## InGaZnO₄ with an amorphous structure, O atom (bonded to 1 In, 1 Ga and 2 Zn; 2.88 Å from the defect) at an O vacancy holding one H (charge +1; as H on metal; the missing O was bonded to 1 In, 2 Ga and 1 Zn; nearest metals Ga at 1.9 Å, Zn at 2.1 Å, In at 2.3 Å, Ga at 2.5 Å and Ga at 2.9 Å)
r2SCAN results
remark: such values missed their lab check; a learned potential made the glass
quadrupole coupling C_Q of ¹⁷O: 2.74 MHz
field-gradient asymmetry η: 0.24